DFT results

[PBEsol ΔSCF on r2SCAN+rVV10 geometries] clean (110) surface of tungsten, O atom (in C5H7CuO2; bonded to C and Cu, and to W of the surface) of the adsorbed product of the step Cu(acac)2 → Cu(acac)* + acac*, surface coverage 0.88 nm⁻² (remark: its lab check passed, but had no case like this; the product may have lower forms): O 1s BE (vs. EF, one-point calibration to experiment) = 531.03 eV